DFT results

Task: estimate the r²SCAN result for Pb₂HgO₂(SO₄) (space group C2, No. 5).
Answer: energy above the convex hull 33 meV/atom, cohesive energy 3.89 eV per atom, ρ 7.34 g/cm³ and formation enthalpy with spin-orbit coupling -1.218 eV per atom